DFT results

tetragonal Sr₂Ni₄GeSb₃ (P4̄m2) by DFT-r2SCAN -> position of the reflectivity dip 470 nm, R at the reflectance dip 30 %
cubic MoCr₄Al intermetallic (F4̄3m) by DFT-r2SCAN -> position of the reflectivity dip 610 nm, R at the reflectance dip 61 %
hexagonal Fe₄Ni₃ intermetallic (P6/mmm) by DFT-r2SCAN -> position of the reflectivity dip 550 nm, R at the reflectance dip 58 %
hexagonal PaSi₂ (protactinium silicide) (P6/mmm) by DFT-r2SCAN -> position of the reflectivity dip 560 nm, R at the reflectance dip 43 %
cubic MnNi₄Au intermetallic (F4̄3m) by DFT-r2SCAN -> position of the reflectivity dip 410 nm, R at the reflectance dip 51 %
tetragonal Rh₁₂IrPt₃ intermetallic (P4/mmm) by DFT-r2SCAN -> position of the reflectivity dip 400 nm, R at the reflectance dip 74 %
tetragonal Hf₂Au₃ intermetallic (P4/nmm) by DFT-r2SCAN -> position of the reflectivity dip 620 nm, R at the reflectance dip 46 %
tetragonal Ca₂Pt₃CuAs₄ (calcium platinum copper arsenide) (P4̄m2) by DFT-r2SCAN -> position of the reflectivity dip 490 nm, R at the reflectance dip 32 %
orthorhombic K₂N₃ (potassium nitride) (Fdd2) by r2SCAN+rVV10 -> position of the reflectivity dip 560 nm, R at the reflectance dip 25 %
Pd2O3 (Cmmm) by DFT-r2SCAN -> position of the reflectivity dip 460 nm, R at the reflectance dip 39 %
BaZnBiF (P4/nmm) by r2SCAN+rVV10 -> position of the reflectivity dip 420 nm, R at the reflectance dip 41 %
trigonal Tc₈N (technetium nitride) (P3̄m1) by DFT-r2SCAN -> position of the reflectivity dip 570 nm, R at the reflectance dip 59 %